Relaxed structures from a DFT study of N on C's site near the interface of SiO2 on the polar faces of 4H-SiC

They can include metastable forms and reference structures, such as a clean host or a free molecule. Learned potentials proposed many of the starting structures, and made any amorphous part.

A periodic cell (C90H8NO63Si120, charge +1), relaxed in HSE06:
282
Lattice="11.0972 0 0 -0.4268 11.089 0 -0.8096 0.6209 25.9901" pbc="T T T"
C 4.057 4.633 0.516
C 3.165 7.624 0.64
C 7.963 1.048 0.746
C 4.934 1.633 0.663
C 0.967 5.3 0.734
C 6.152 6.864 0.717
C 8.27 9.033 0.716
C 10.851 0.115 0.784
C 1.886 2.381 0.777
C 10.012 3.051 0.807
C 7.03 3.89 0.794
C 9.183 6.069 0.816
C 0.182 8.291 0.82
C 5.304 9.818 0.797
C 2.317 10.561 0.777
Si 3.627 2.897 1.241
Si 2.749 5.851 1.177
Si 5.733 5.13 1.3
Si 4.872 8.086 1.339
Si 7.033 10.328 1.28
Si 1.459 0.662 1.393
Si 6.595 2.175 1.362
Si 0.605 3.579 1.395
Si 8.736 4.32 1.399
Si -0.227 6.584 1.444
Si 7.851 7.322 1.355
Si 1.895 8.819 1.353
Si 9.979 9.501 1.385
Si 4.033 11.044 1.37
Si 9.633 1.366 1.509
C 2.749 5.842 3.134
C 3.62 2.896 3.176
C 5.725 5.112 3.204
C 7.874 7.319 3.24
C 4.874 8.074 3.229
C 1.905 8.805 3.247
C 7.031 10.314 3.205
C 1.47 0.668 3.277
C 9.602 1.388 3.346
C 6.593 2.15 3.253
C 0.619 3.608 3.275
C 8.734 4.357 3.273
C -0.222 6.571 3.3
C 9.997 9.521 3.269
C 4.034 11.036 3.255
Si 5.309 3.389 3.845
Si 2.34 4.125 3.824
Si 4.446 6.34 3.824
Si 6.591 8.57 3.836
Si 6.168 0.428 3.865
Si 3.186 1.178 3.86
Si 0.21 1.896 3.925
Si 8.299 2.634 3.894
Si 10.444 4.844 3.895
Si 7.436 5.595 3.855
Si 1.496 7.07 3.853
Si 9.58 7.803 3.89
Si 3.606 9.308 3.868
Si 0.615 10.025 3.883
Si 8.725 10.75 3.902
C 5.312 3.382 5.749
C 2.344 4.123 5.738
C 7.441 5.595 5.749
C 4.451 6.345 5.732
C 6.589 8.565 5.738
C 6.162 0.415 5.776
C 3.188 1.168 5.782
C 0.202 1.896 5.801
C 8.296 2.63 5.777
C 10.443 4.848 5.775
C 1.495 7.072 5.752
C 9.584 7.806 5.774
C 3.607 9.31 5.781
C 0.619 10.028 5.779
C 8.721 10.754 5.785
Si 1.475 0.665 6.4
Si 9.579 1.395 6.385
Si 6.586 2.144 6.374
Si 3.615 2.898 6.384
Si 0.639 3.629 6.381
Si 8.727 4.362 6.372
Si 5.729 5.115 6.358
Si 2.762 5.842 6.382
Si -0.217 6.577 6.37
Si 7.865 7.326 6.36
Si 4.888 8.063 6.365
Si 1.9 8.795 6.385
Si 10.006 9.529 6.397
Si 7.017 10.273 6.392
Si 4.036 11.026 6.363
C 8.728 4.355 8.249
C 5.722 5.117 8.242
C -0.208 6.586 8.245
C 7.859 7.336 8.235
C 1.5 0.669 8.289
C 9.582 1.39 8.257
C 6.57 2.112 8.258
C 3.617 2.866 8.283
C 0.647 3.628 8.258
C 2.76 5.836 8.279
C 4.877 8.083 8.262
C 1.921 8.808 8.276
C 10.006 9.539 8.281
C 6.995 10.29 8.284
N 4.034 11.021 8.287
Si 6.988 3.862 8.837
Si 9.162 6.117 8.825
Si 7.882 0.921 8.921
Si 4.888 1.671 8.949
Si 1.907 2.406 8.93
Si 10.041 3.107 8.851
Si 4.037 4.607 8.922
Si 1.052 5.346 8.914
Si 6.166 6.836 8.891
Si 3.187 7.558 8.921
Si 0.194 8.305 8.904
Si 8.292 9.045 8.906
Si 5.321 9.772 8.929
Si 2.315 10.517 8.922
Si -0.662 11.264 8.912
C 10.053 3.094 10.707
C 6.981 3.848 10.681
C 9.161 6.123 10.669
C 7.881 0.925 10.822
C 1.907 2.412 10.826
C 4.038 4.607 10.821
C 1.051 5.343 10.818
C 6.164 6.834 10.781
C 3.193 7.566 10.817
C 0.195 8.298 10.787
C 8.293 9.048 10.793
C 5.3 9.794 10.809
C 2.341 10.528 10.787
C -0.665 11.275 10.795
C 4.878 1.639 10.851
Si 8.733 4.356 11.091
Si 1.471 0.681 11.406
Si 5.771 5.094 11.389
Si -0.259 6.561 11.398
Si 7.882 7.299 11.389
Si 1.897 8.795 11.417
Si 10.013 9.544 11.396
Si 7.023 10.285 11.44
Si 9.59 1.429 11.458
Si 6.611 2.165 11.451
Si 3.596 2.903 11.502
Si 0.601 3.624 11.46
Si 2.763 5.841 11.456
Si 4.898 8.058 11.465
Si 4.022 10.999 11.492
C 8.738 4.338 12.811
C 1.478 0.676 13.256
C 5.818 5.082 13.261
C -0.286 6.531 13.293
C 7.9 7.268 13.277
C 1.879 8.799 13.284
C 10.015 9.558 13.258
C 7.016 10.28 13.32
C 9.582 1.452 13.425
C 6.618 2.178 13.373
C 0.563 3.625 13.405
C 2.784 5.859 13.354
C 4.919 8.058 13.396
C 4.019 10.98 13.399
C 3.583 2.92 13.454
Si 10.192 4.792 13.843
Si 7.638 5.435 13.79
Si 9.595 7.814 13.844
Si 8.355 2.882 13.872
Si 4.556 6.298 13.919
Si 1.42 7.072 13.891
Si 0.616 10.046 13.88
Si 8.728 10.773 13.927
Si 6.17 0.431 13.968
Si 3.159 1.147 13.961
Si 0.225 1.872 13.991
Si 5.348 3.417 13.959
Si 2.243 4.198 14.042
Si 6.664 8.525 13.957
Si 3.554 9.212 14.035
C 8.717 4.405 15.128
H 1.261 7.152 15.337
O 4.8 6.164 15.541
O 9.537 7.944 15.47
O 0.669 10.214 15.519
O 6.061 0.449 15.578
O 2.95 1.024 15.585
O 0.43 1.655 15.643
O 5.512 3.633 15.582
O 6.991 8.561 15.582
O 3.322 8.935 15.644
O 8.732 10.51 15.552
O 1.984 4.487 15.651
Si 8.486 9.001 16.126
Si 1.527 0.541 16.219
H 8.699 4.444 16.213
Si 5.183 4.917 16.516
Si 6.215 0.75 17.148
H 10.397 1.78 17.094
Si 2.393 5.136 17.092
O 2.437 6.75 17.073
Si 3.07 8.246 17.112
O 7.448 1.773 17.322
O 3.872 4.571 17.389
O 6.265 5.279 17.648
O 4.881 1.462 17.739
O 8.749 8.944 17.689
O 4.526 8.189 17.791
O 1.219 11.491 17.815
O 10.012 1.547 17.946
O 6.06 10.403 17.853
O 2.071 9.098 18.054
O 1.503 4.591 18.323
Si 8.602 2.159 18.386
O 8.709 3.781 18.502
Si 5.571 9.07 18.638
O 8.943 6.479 18.705
Si 8.384 7.985 18.935
Si 1.472 10.318 18.936
O 6.774 8.071 19.035
Si 4.546 2.219 19.139
Si 5.872 5.038 19.246
O 2.985 2.609 19.268
O 5.476 3.486 19.404
Si 8.69 5.073 19.481
Si 1.881 3.712 19.648
H 4.821 5.936 19.714
O 0.064 10.019 19.654
O 8.171 1.463 19.78
O 4.86 9.559 19.987
O 7.215 5.229 20.127
O 0.527 3.009 20.185
O 2.509 10.657 20.153
O 4.954 1.165 20.282
O 9.044 8.594 20.261
O 9.78 4.849 20.643
Si 4.055 10.767 20.666
Si 10.087 9.689 20.814
O 2.433 4.658 20.872
Si 8.673 1.164 21.279
Si -0.516 3.597 21.289
O 9.243 10.975 21.311
O 9.543 2.458 21.738
O 1.06 6.699 21.767
O -0.241 9.013 22.071
O 7.35 0.937 22.209
Si 1.655 5.244 22.173
O 4.517 10.683 22.218
O 0.413 4.218 22.485
Si 0.198 7.636 22.762
Si 5.624 11.528 23.062
O 9.977 6.791 23.225
O 2.534 5.491 23.512
O 5.224 1.565 23.847
O 8.828 4.465 24.135
O 1.145 7.923 24.052
O 9.756 2.035 24.344
O 4.127 3.701 24.251
O 5.074 5.996 24.333
O 3.933 8.188 24.291
O 6.676 8.247 24.311
O 6.164 10.652 24.299
O 2.626 1.588 24.392
O 2.383 10.121 24.358
O 8.712 10.379 24.366
O -0.001 11.252 24.359
Si 9.594 5.879 24.491
Si 3.678 5.174 24.613
Si 4.083 2.203 24.762
Si 5.315 7.518 24.837
Si 2.437 8.565 24.776
Si 7.312 9.678 24.847
Si 1.499 11.326 24.921
Si 9.631 11.632 24.908
Si 8.795 3.124 25.07
O -0.098 5.663 25.315
O 7.445 2.146 25.364
O 8.562 6.769 25.378
H 0.994 3.009 25.672
H 6.25 4.495 25.69
H -0.644 8.867 25.716
H 4.465 10.45 25.694

A periodic cell (C90H8NO63Si120, charge -1), relaxed in HSE06:
282
Lattice="11.0972 0 0 -0.4268 11.089 0 -0.8096 0.6209 25.9901" pbc="T T T"
C 4.057 4.634 0.505
C 4.935 1.635 0.647
C 3.166 7.627 0.635
C 7.962 1.049 0.744
C 0.969 5.299 0.73
C 6.153 6.861 0.71
C 8.272 9.033 0.71
C 10.85 0.114 0.776
C 1.889 2.381 0.773
C 10.014 3.053 0.798
C 7.033 3.891 0.782
C 9.182 6.068 0.809
C 0.181 8.289 0.809
C 5.304 9.817 0.783
C 2.317 10.562 0.764
Si 3.632 2.897 1.246
Si 2.752 5.851 1.179
Si 5.734 5.125 1.303
Si 4.876 8.088 1.343
Si 7.03 10.326 1.287
Si 1.46 0.661 1.398
Si 6.592 2.179 1.363
Si 0.607 3.577 1.4
Si 8.736 4.32 1.398
Si -0.228 6.584 1.444
Si 7.851 7.321 1.359
Si 1.891 8.822 1.353
Si 9.982 9.5 1.388
Si 4.034 11.046 1.36
Si 9.634 1.366 1.51
C 2.751 5.838 3.124
C 6.59 2.15 3.244
C 3.621 2.894 3.169
C 5.725 5.109 3.199
C 7.874 7.316 3.237
C 4.876 8.073 3.22
C 1.903 8.804 3.236
C 7.03 10.309 3.199
C 4.034 11.036 3.236
C 1.469 0.663 3.272
C 9.602 1.386 3.339
C 0.617 3.607 3.271
C 8.734 4.353 3.265
C -0.223 6.57 3.291
C 9.997 9.52 3.264
Si 5.307 3.384 3.848
Si 2.341 4.12 3.829
Si 4.446 6.339 3.827
Si 6.589 8.568 3.84
Si 6.166 0.425 3.869
Si 3.187 1.172 3.865
Si 0.21 1.891 3.929
Si 8.296 2.628 3.897
Si 10.443 4.841 3.898
Si 7.435 5.59 3.858
Si 1.498 7.067 3.855
Si 9.58 7.801 3.892
Si 3.605 9.307 3.87
Si 0.617 10.021 3.888
Si 8.722 10.749 3.906
C 5.308 3.368 5.748
C 2.343 4.116 5.734
C 7.439 5.587 5.745
C 4.451 6.332 5.724
C 1.49 7.062 5.744
C 6.584 8.559 5.736
C 6.157 0.405 5.766
C 3.192 1.152 5.772
C 0.196 1.886 5.799
C 8.294 2.624 5.773
C 10.441 4.84 5.774
C 9.583 7.799 5.769
C 3.605 9.295 5.763
C 0.622 10.018 5.78
C 8.721 10.746 5.779
Si 1.484 0.666 6.408
Si 9.571 1.385 6.391
Si 6.589 2.124 6.382
Si 3.602 2.88 6.389
Si 0.644 3.616 6.385
Si 8.725 4.353 6.373
Si 5.726 5.104 6.358
Si 2.763 5.84 6.384
Si -0.217 6.57 6.37
Si 7.861 7.322 6.36
Si 4.874 8.056 6.372
Si 1.913 8.781 6.39
Si 10.006 9.525 6.398
Si 7.014 10.277 6.4
Si 4.033 11.006 6.36
C 5.722 5.117 8.239
C -0.207 6.591 8.246
C 7.862 7.331 8.232
C 1.494 0.669 8.289
C 9.582 1.387 8.261
C 6.567 2.114 8.26
C 3.615 2.867 8.281
C 0.64 3.632 8.26
C 8.723 4.352 8.252
C 2.763 5.833 8.281
C 4.881 8.081 8.264
C 1.92 8.804 8.277
C 10.007 9.537 8.279
C 7.003 10.283 8.285
N 4.033 11.016 8.287
Si 10.04 3.105 8.846
Si 6.974 3.854 8.834
Si 9.163 6.117 8.819
Si 7.876 0.917 8.899
Si 1.908 2.403 8.905
Si 4.042 4.595 8.914
Si 1.054 5.347 8.906
Si 6.163 6.844 8.883
Si 3.191 7.56 8.899
Si 0.204 8.32 8.9
Si 8.287 9.046 8.895
Si 5.331 9.77 8.925
Si 2.307 10.522 8.92
Si -0.652 11.259 8.905
Si 4.885 1.678 8.959
C 10.053 3.1 10.707
C 6.986 3.855 10.685
C 9.163 6.127 10.669
C 7.881 0.93 10.817
C 1.911 2.416 10.819
C 4.039 4.614 10.819
C 1.053 5.348 10.816
C 6.165 6.837 10.78
C 3.194 7.573 10.811
C 0.198 8.303 10.788
C 8.297 9.054 10.79
C 5.303 9.799 10.814
C 2.343 10.534 10.795
C -0.662 11.28 10.794
C 4.88 1.649 10.861
Si 8.734 4.361 11.088
Si 1.475 0.683 11.397
Si 9.591 1.432 11.444
Si 6.608 2.173 11.444
Si 0.606 3.625 11.447
Si 5.771 5.096 11.383
Si 2.766 5.848 11.444
Si -0.256 6.567 11.389
Si 7.882 7.307 11.378
Si 1.9 8.803 11.409
Si 10.018 9.549 11.387
Si 7.023 10.287 11.428
Si 3.602 2.909 11.491
Si 4.902 8.064 11.453
Si 4.025 11.005 11.487
C 8.741 4.34 12.812
C 1.48 0.679 13.257
C 5.82 5.084 13.265
C -0.284 6.533 13.292
C 7.903 7.271 13.275
C 1.881 8.797 13.287
C 10.017 9.56 13.259
C 7.019 10.283 13.319
C 9.584 1.455 13.424
C 6.623 2.179 13.378
C 0.565 3.627 13.403
C 2.785 5.861 13.351
C 4.918 8.058 13.398
C 4.021 10.981 13.409
C 3.582 2.923 13.456
Si 10.197 4.795 13.839
Si 7.64 5.439 13.784
Si 9.597 7.815 13.834
Si 8.358 2.882 13.869
Si 5.349 3.417 13.946
Si 4.555 6.3 13.91
Si 1.422 7.072 13.884
Si 6.665 8.528 13.945
Si 0.619 10.047 13.871
Si 8.73 10.778 13.918
Si 6.173 0.432 13.96
Si 3.161 1.151 13.957
Si 0.225 1.875 13.979
Si 2.247 4.198 14.029
Si 3.556 9.215 14.027
C 8.722 4.409 15.128
H 1.263 7.144 15.333
O 4.787 6.163 15.543
O 9.539 7.944 15.467
O 0.672 10.213 15.519
O 6.067 0.444 15.58
O 2.95 1.032 15.589
O 0.423 1.655 15.645
O 5.505 3.628 15.582
O 6.99 8.564 15.58
O 3.326 8.942 15.649
O 8.734 10.514 15.551
O 1.996 4.484 15.651
Si 8.486 9.003 16.11
Si 1.526 0.543 16.205
H 8.705 4.45 16.212
Si 5.181 4.914 16.504
Si 6.213 0.754 17.139
H 10.387 1.758 17.066
Si 2.399 5.137 17.082
O 2.438 6.752 17.086
Si 3.071 8.247 17.103
O 7.441 1.78 17.328
O 3.878 4.576 17.4
O 6.265 5.276 17.642
O 4.879 1.468 17.735
O 8.745 8.946 17.68
O 4.524 8.191 17.795
O 1.218 11.491 17.809
O 10.012 1.554 17.933
O 6.054 10.414 17.865
O 2.074 9.095 18.059
O 1.505 4.593 18.317
Si 8.604 2.16 18.379
O 8.71 3.782 18.508
Si 5.567 9.074 18.636
O 8.939 6.483 18.706
Si 8.382 7.992 18.924
Si 1.474 10.321 18.927
O 6.772 8.078 19.037
Si 4.543 2.221 19.133
Si 5.867 5.04 19.234
O 2.983 2.61 19.27
O 5.472 3.489 19.408
Si 8.685 5.076 19.481
Si 1.88 3.719 19.641
H 4.82 5.94 19.706
O 0.068 10.022 19.654
O 8.18 1.462 19.775
O 4.856 9.558 19.988
O 7.208 5.231 20.121
O 2.509 10.663 20.148
O 0.523 3.018 20.177
O 4.954 1.167 20.274
O 9.044 8.599 20.25
O 9.774 4.855 20.644
Si 4.055 10.771 20.665
Si 10.09 9.688 20.812
O 2.432 4.663 20.865
Si 8.675 1.165 21.277
Si -0.516 3.603 21.286
O 9.246 10.976 21.305
O 9.546 2.46 21.727
O 1.053 6.697 21.758
O -0.243 9.007 22.065
O 7.348 0.941 22.196
Si 1.658 5.248 22.172
O 4.519 10.69 22.213
O 0.417 4.217 22.477
Si 0.196 7.631 22.766
Si 5.624 11.536 23.064
O 9.975 6.786 23.219
O 2.538 5.497 23.502
O 5.222 1.578 23.83
O 1.15 7.92 24.043
O 8.837 4.458 24.12
O 4.113 3.702 24.227
O 9.75 2.031 24.332
O 5.071 6 24.315
O 3.931 8.19 24.282
O 6.668 8.255 24.299
O 2.372 10.117 24.341
O 6.169 10.658 24.289
O -0.002 11.258 24.345
O 2.628 1.583 24.369
O 8.709 10.381 24.353
Si 9.59 5.875 24.493
Si 3.679 5.176 24.617
Si 4.079 2.208 24.76
Si 5.313 7.518 24.839
Si 2.437 8.567 24.782
Si 7.312 9.68 24.851
Si 1.498 11.327 24.918
Si 9.631 11.632 24.909
Si 8.795 3.122 25.071
O -0.098 5.672 25.307
O 7.443 2.147 25.355
O 8.548 6.762 25.365
H 0.996 3.009 25.669
H 6.256 4.498 25.678
H -0.649 8.864 25.705
H 4.47 10.446 25.682

A periodic cell (C90H8NO63Si120, net moment 1 μB), relaxed in HSE06:
282
Lattice="11.0972 0 0 -0.4268 11.089 0 -0.8096 0.6209 25.9901" pbc="T T T"
C 4.057 4.632 0.512
C 3.166 7.624 0.638
C 7.963 1.047 0.746
C 4.934 1.633 0.656
C 0.968 5.299 0.733
C 6.152 6.862 0.714
C 8.271 9.032 0.714
C 10.851 0.113 0.78
C 1.887 2.38 0.775
C 10.014 3.051 0.803
C 7.031 3.889 0.789
C 9.182 6.067 0.814
C 0.181 8.289 0.816
C 5.304 9.816 0.79
C 2.317 10.56 0.771
Si 3.628 2.896 1.245
Si 2.75 5.85 1.18
Si 5.734 5.127 1.303
Si 4.874 8.086 1.342
Si 7.032 10.326 1.284
Si 1.459 0.66 1.396
Si 6.595 2.175 1.363
Si 0.606 3.578 1.399
Si 8.736 4.319 1.4
Si -0.228 6.583 1.445
Si 7.852 7.321 1.358
Si 1.893 8.819 1.354
Si 9.98 9.499 1.388
Si 4.034 11.043 1.366
Si 9.633 1.365 1.511
C 2.75 5.84 3.13
C 6.592 2.149 3.249
C 3.621 2.894 3.173
C 5.726 5.109 3.202
C 7.874 7.317 3.239
C 4.875 8.072 3.226
C 1.904 8.804 3.242
C 7.031 10.311 3.203
C 4.034 11.035 3.245
C 1.47 0.665 3.275
C 9.602 1.386 3.343
C 0.618 3.607 3.274
C 8.734 4.355 3.27
C -0.222 6.57 3.296
C 9.998 9.52 3.267
Si 2.341 4.123 3.829
Si 4.446 6.339 3.828
Si 6.59 8.569 3.841
Si 6.167 0.426 3.869
Si 3.187 1.174 3.865
Si 0.21 1.893 3.93
Si 8.297 2.631 3.897
Si 5.308 3.386 3.85
Si 10.444 4.842 3.899
Si 7.436 5.592 3.859
Si 1.497 7.069 3.856
Si 9.58 7.802 3.893
Si 3.606 9.308 3.87
Si 0.616 10.023 3.888
Si 8.724 10.749 3.906
C 2.344 4.122 5.737
C 7.441 5.592 5.748
C 4.452 6.34 5.729
C 1.493 7.069 5.749
C 6.587 8.564 5.738
C 6.16 0.411 5.771
C 3.191 1.161 5.777
C 0.199 1.892 5.801
C 8.295 2.628 5.776
C 5.311 3.376 5.75
C 10.442 4.845 5.776
C 9.584 7.804 5.773
C 3.607 9.305 5.772
C 0.622 10.025 5.781
C 8.722 10.751 5.783
Si 1.481 0.668 6.406
Si 9.575 1.39 6.39
Si 6.588 2.134 6.38
Si 3.607 2.889 6.39
Si 0.642 3.623 6.385
Si 8.726 4.358 6.375
Si 5.728 5.11 6.361
Si 2.763 5.843 6.386
Si -0.216 6.575 6.372
Si 7.863 7.325 6.362
Si 4.88 8.061 6.372
Si 1.909 8.789 6.39
Si 10.007 9.528 6.4
Si 7.016 10.277 6.399
Si 4.035 11.017 6.365
C 5.722 5.117 8.242
C -0.207 6.589 8.247
C 7.861 7.333 8.235
C 1.496 0.67 8.29
C 9.582 1.388 8.26
C 6.569 2.113 8.261
C 3.615 2.867 8.283
C 0.643 3.631 8.261
C 8.725 4.353 8.252
C 2.762 5.835 8.282
C 4.88 8.08 8.264
C 1.921 8.806 8.278
C 10.007 9.538 8.281
C 7 10.286 8.286
N 4.034 11.018 8.288
Si 10.04 3.106 8.85
Si 6.979 3.857 8.837
Si 9.162 6.117 8.823
Si 7.879 0.919 8.909
Si 1.907 2.404 8.916
Si 4.04 4.6 8.919
Si 1.053 5.347 8.911
Si 6.164 6.841 8.888
Si 3.189 7.56 8.909
Si 0.2 8.314 8.903
Si 8.288 9.046 8.902
Si 5.328 9.769 8.929
Si 2.309 10.52 8.923
Si -0.656 11.261 8.909
Si 4.886 1.677 8.956
C 10.053 3.097 10.708
C 6.983 3.85 10.685
C 9.162 6.125 10.67
C 7.88 0.927 10.82
C 1.908 2.413 10.823
C 4.038 4.609 10.822
C 1.052 5.346 10.819
C 6.164 6.834 10.782
C 3.193 7.569 10.815
C 0.196 8.3 10.789
C 8.295 9.05 10.794
C 5.301 9.796 10.814
C 2.341 10.53 10.794
C -0.664 11.277 10.797
C 4.878 1.643 10.859
Si 8.733 4.358 11.09
Si 1.473 0.681 11.403
Si 6.609 2.168 11.448
Si 5.771 5.095 11.387
Si -0.258 6.564 11.395
Si 7.881 7.303 11.385
Si 1.899 8.799 11.414
Si 10.015 9.546 11.393
Si 7.022 10.285 11.435
Si 9.589 1.429 11.451
Si 3.598 2.905 11.498
Si 0.603 3.624 11.454
Si 2.764 5.844 11.451
Si 4.899 8.061 11.46
Si 4.023 11.001 11.492
C 8.74 4.339 12.813
C 1.479 0.678 13.259
C 5.818 5.083 13.265
C -0.285 6.532 13.294
C 7.901 7.27 13.278
C 1.88 8.798 13.287
C 10.016 9.559 13.26
C 7.018 10.282 13.322
C 9.583 1.453 13.426
C 6.62 2.178 13.378
C 0.564 3.627 13.406
C 2.785 5.861 13.355
C 4.918 8.058 13.4
C 4.02 10.981 13.408
C 3.582 2.922 13.457
Si 10.194 4.793 13.842
Si 7.639 5.437 13.788
Si 9.596 7.815 13.841
Si 8.357 2.882 13.871
Si 4.555 6.299 13.917
Si 1.421 7.073 13.89
Si 0.618 10.047 13.877
Si 8.729 10.776 13.924
Si 6.171 0.432 13.967
Si 3.16 1.15 13.961
Si 0.225 1.874 13.987
Si 5.349 3.417 13.955
Si 2.245 4.199 14.038
Si 6.664 8.527 13.953
Si 3.555 9.214 14.034
C 8.719 4.407 15.129
H 1.26 7.147 15.337
O 4.793 6.163 15.546
O 9.538 7.944 15.471
O 0.671 10.214 15.521
O 6.066 0.447 15.582
O 2.95 1.03 15.59
O 0.426 1.656 15.647
O 5.51 3.631 15.585
O 6.99 8.563 15.583
O 3.323 8.937 15.65
O 8.733 10.512 15.554
O 1.99 4.488 15.653
Si 8.485 9.002 16.12
Si 1.526 0.543 16.214
H 8.701 4.447 16.214
Si 5.182 4.915 16.514
Si 6.215 0.754 17.147
H 10.394 1.773 17.086
Si 2.396 5.136 17.09
O 2.439 6.751 17.087
Si 3.071 8.246 17.111
O 7.445 1.778 17.329
O 3.875 4.572 17.398
O 6.264 5.277 17.65
O 4.881 1.469 17.74
O 8.745 8.945 17.687
O 4.526 8.191 17.796
O 1.218 11.491 17.814
O 10.014 1.552 17.945
O 6.057 10.411 17.866
O 2.074 9.097 18.061
O 1.504 4.591 18.323
Si 8.604 2.16 18.386
O 8.71 3.782 18.511
Si 5.569 9.074 18.642
O 8.94 6.483 18.71
Si 8.383 7.99 18.933
Si 1.473 10.321 18.934
O 6.773 8.076 19.042
Si 4.544 2.221 19.139
Si 5.869 5.04 19.245
O 2.983 2.608 19.274
O 5.471 3.489 19.415
Si 8.687 5.076 19.486
Si 1.88 3.715 19.648
H 4.82 5.94 19.715
O 0.066 10.022 19.657
O 8.175 1.463 19.781
O 4.856 9.557 19.992
O 7.211 5.231 20.129
O 0.524 3.014 20.184
O 2.507 10.662 20.154
O 4.955 1.165 20.28
O 9.043 8.598 20.259
O 9.777 4.854 20.649
Si 4.054 10.769 20.669
Si 10.088 9.69 20.816
O 2.433 4.66 20.871
Si 8.674 1.166 21.281
Si -0.516 3.601 21.291
O 9.246 10.978 21.312
O 9.543 2.461 21.736
O 1.055 6.698 21.763
O -0.242 9.01 22.07
O 7.349 0.939 22.205
Si 1.656 5.247 22.174
O 4.516 10.688 22.219
O 0.415 4.218 22.484
Si 0.196 7.633 22.765
Si 5.624 11.532 23.065
O 9.976 6.788 23.223
O 2.536 5.496 23.508
O 5.225 1.573 23.841
O 1.147 7.92 24.048
O 8.833 4.461 24.128
O 4.116 3.7 24.239
O 9.754 2.032 24.339
O 5.073 5.996 24.326
O 3.932 8.187 24.287
O 6.673 8.25 24.305
O 2.377 10.117 24.35
O 6.166 10.654 24.295
O 2.628 1.583 24.381
O 8.71 10.379 24.36
O -0.002 11.253 24.352
Si 9.592 5.876 24.492
Si 3.678 5.174 24.616
Si 4.081 2.205 24.762
Si 5.314 7.517 24.838
Si 2.437 8.564 24.779
Si 7.312 9.677 24.85
Si 1.498 11.324 24.92
Si 9.631 11.63 24.909
Si 8.796 3.122 25.071
O -0.098 5.667 25.312
O 7.445 2.144 25.36
O 8.555 6.764 25.372
H 0.995 3.008 25.671
H 6.252 4.495 25.686
H -0.647 8.864 25.712
H 4.468 10.447 25.688
